Calculated properties

non-crystalline InGaZnO$_4$, O atom (of those within 4 Å) whose 1s level changes most at an O vacancy (charge 0) by r2SCAN with half a core hole (remark: such values missed their lab check; a learned potential made the glass; some sites may ionize in a larger cell; some sites include a lasting rearrangement of the glass) → mean O K-edge absorption onset over 64 sites (cross-section threshold 0.25 Mb, 1 eV broadening, calibrated to the measured ZnO peak) 531.63 eV, oxygen K-edge X-ray absorption threshold, lowest of 64 sites, taken where the cross section reaches 0.25 Mb with 1 eV broadening and calibration against the measured peak of ZnO 530.28 eV, O K-edge onset (σ = 0.25 Mb, 1 eV broadening, calibrated to expt. ZnO peak, max. of 64 sites) 532.95 eV, SD (1σ) of the O K-edge XANES onset energy over 64 sites 0.56 eV, mean O K-edge absorption threshold energy over the 3 sites coordinated to 2 Ga and 1 Zn (defined at 0.25 Mb, 1 eV broadening, energy axis calibrated on the measured ZnO peak) 532.60 eV, mean O K-edge absorption threshold energy over the 6 sites coordinated to 1 Ga and 2 Zn (defined at 0.25 Mb, 1 eV broadening, energy axis calibrated on the measured ZnO peak) 531.79 eV
amorphous InGaZnO_x (In/Ga/Zn molar ratio 4/2/3), O atom (neighbours Ga at 1.82 Å (which has 4 O), Ga at 1.85 Å (4 O), In at 2.07 Å (5 O); 2.33 Å from the defect) at an O vacancy (charge +2; the missing O was bonded to 2 In, 1 Ga and 1 Zn; nearest metals Ga at 2.0 Å, In at 2.1 Å, In at 2.5 Å, Zn at 2.6 Å and Zn at 3.2 Å), 1 eV smearing, energy calibration from the experimental ZnO peak position by LAK with a full core hole on r2SCAN geometries (remark: such values missed their lab check; a learned potential made the glass) → E$_{onset}$ (O K-edge, σ = 0.25 Mb) 532.43 eV, O K-edge XAS centroid (528–548 eV) 538.98 eV, energy of the absorption maximum in the single-peaked O K-edge spectrum 535.0 eV
amorphous InGaZnO_x (In/Ga/Zn molar ratio 5/1/3), O atom (neighbours Zn at 1.98 Å (which has 6 O), In at 2.07 Å (6 O), In at 2.11 Å (6 O)), sample 1, generated by quenching, no defect introduced, smeared by 1 eV, energy axis anchored to the peak position measured for ZnO by r2SCAN with half a core hole (remark: such values missed their lab check; a learned potential made the glass) → E$_{onset}$ (O K-edge, σ = 0.25 Mb) 531.04 eV, O K-edge XAS centroid (528–548 eV) 538.31 eV, O K-edge XAS peak position (1st of 5 peaks) 533.1 eV, O K-edge NEXAFS peak energy (2nd peak out of 5) 536.1 eV, E$_{peak}$ (O K-edge absorption, peak 3 of 5) 537.8 eV, 4th peak energy in O K-XANES (of 5 peaks) 539.7 eV
amorphous In-Ga oxide (In:Ga = 1:1), O atom (neighbours In at 2.02 Å (which has 4 O), In at 2.06 Å (5 O), In at 2.16 Å (6 O)), defect-free, quenched sample 1, 1 eV broadening, energy scale calibrated to ZnO's measured peak by r2SCAN with half a core hole (remark: such values missed their lab check; a learned potential made the glass) → E$_{onset}$ (O K-edge, σ = 0.25 Mb) 531.30 eV, O K-edge XAS centroid (528–548 eV) 538.22 eV, O K-edge XAS peak position (1st of 3 peaks) 533.5 eV, O K-edge NEXAFS peak energy (2nd peak out of 3) 537.2 eV, E$_{peak}$ (O K-edge absorption, peak 3 of 3) 540.9 eV